Calculated properties

LiAcNI (space group R3m) / r2SCAN+rVV10 / mean Bader effective charge Q_B of Li 0.87 e / mean Bader effective charge Q_B of Ac 1.94 e / mean Bader effective charge Q_B of N -1.96 e / mean Bader effective charge Q_B of I -0.86 e
ZrCoCuIn (space group F-43m) / DFT-r2SCAN / mean Bader effective charge Q_B of Zr 1.42 e / mean Bader effective charge Q_B of Co -0.69 e / mean Bader effective charge Q_B of Cu -0.65 e / mean Bader effective charge Q_B of In -0.08 e
La₄Ru₂Pd (space group Fdd2) / DFT-r2SCAN / mean Bader effective charge Q_B of La 1.15 e / mean Bader effective charge Q_B of Ru -1.62 e / mean Bader effective charge Q_B of Pd -1.39 e
AsI (space group C2/m) / r2SCAN+rVV10 / mean Bader effective charge Q_B of As 0.23 e / mean Bader effective charge Q_B of I -0.23 e
FeRu5Al6 (space group Immm) / DFT-r2SCAN / mean Bader effective charge Q_B of Fe -0.11 e / mean Bader effective charge Q_B of Ru -2.36 e / mean Bader effective charge Q_B of Al 1.99 e
InOBr (space group Pmmn) / r2SCAN+rVV10 / mean Bader effective charge Q_B of In 1.83 e / mean Bader effective charge Q_B of O -1.30 e / mean Bader effective charge Q_B of Br -0.53 e
Ni8SiP2 (space group Immm) / DFT-r2SCAN / mean Bader effective charge Q_B of Ni 0.03 e / mean Bader effective charge Q_B of Si 0.53 e / mean Bader effective charge Q_B of P -0.37 e
Na3UI2Br6 (space group C2/m) / r2SCAN+U / mean Bader effective charge Q_B of Na 0.88 e / mean Bader effective charge Q_B of U 2.30 e / mean Bader effective charge Q_B of I -0.78 e / mean Bader effective charge Q_B of Br -0.56 e
Si(NH3)2F4·2NH3 (space group Cmce) / r2SCAN+rVV10 / mean Bader effective charge Q_B of Si 3.36 e / mean Bader effective charge Q_B of N -1.29 e / mean Bader effective charge Q_B of H 0.44 e / mean Bader effective charge Q_B of F -0.88 e
Cs₄Ru₂OCl₁₀ (space group Pbca) / r2SCAN+rVV10 / mean Bader effective charge Q_B of Cs 0.87 e / mean Bader effective charge Q_B of Ru 1.50 e / mean Bader effective charge Q_B of O -0.72 e / mean Bader effective charge Q_B of Cl -0.58 e
HfZrP (space group Pnma) / DFT-r2SCAN / mean Bader effective charge Q_B of Hf 0.78 e / mean Bader effective charge Q_B of Zr 1.18 e / mean Bader effective charge Q_B of P -1.95 e
KAsSeS (space group Cc) / r2SCAN+rVV10 / mean Bader effective charge Q_B of K 0.82 e / mean Bader effective charge Q_B of As 0.63 e / mean Bader effective charge Q_B of Se -0.55 e / mean Bader effective charge Q_B of S -0.91 e